Simulation summary

We ran DFT (r2SCAN) on the interface between Ta₃Y and Al₂O₃ (remark: a learned potential made the glass; this method failed a lab check: effective work function on HfO₂) and found that its effective work function (EWF) is 3.43 eV. When the interface between Ni₃Zr and SiO₂ is calculated with DFT (r2SCAN) (remark: a learned potential made the glass), the effective work function (EWF) is 3.94 eV, the work function of the separated electrode is 3.96 eV and the unrelaxed work of adhesion is 1.16 J/m2. We ran DFT (r2SCAN) on the interface between TaSi₃ and HfO₂ (remark: a learned potential made the glass; this method failed a lab check: effective work function on HfO₂) and found that its effective work function (EWF) is 3.98 eV. When the interface between ReTa and ZrO₂ is calculated with DFT (r2SCAN) (remark: a learned potential made the glass; this method failed a lab check: effective work function on HfO₂), the effective work function (EWF) is 3.97 eV. We ran DFT (r2SCAN) on the interface between MoZr and Al₂O₃ (remark: a learned potential made the glass; this method failed a lab check: effective work function on HfO₂) and found that its effective work function (EWF) is 3.78 eV. When the interface between In and HfO₂ is calculated with DFT (r2SCAN) (remark: a learned potential made the glass; this method failed a lab check: effective work function on HfO₂), the effective work function (EWF) is 4.03 eV. We ran DFT (r2SCAN) on the interface between AgTi and SiO₂ (remark: a learned potential made the glass) and found that its effective work function (EWF) is 3.85 eV, its work function of the separated electrode is 3.83 eV and its unrelaxed work of adhesion is 0.818 J/m2. When the interface between Hf₃Ag and ZrO₂ is calculated with DFT (r2SCAN) (remark: a learned potential made the glass; this method failed a lab check: effective work function on HfO₂), the effective work function (EWF) is 3.72 eV.